* Si: silicon with 1 B, 1 N and 2 H added, and 1 Si removed, structure 35b7e8: DFT-r2SCAN energy change from the start -0.56 eV